DFT results

Q: What does PBEsol give for the (010) surface of Ni2PAs (space group C2/m) (8.7 Å film)?
A: The computed band gap is 0.00 eV.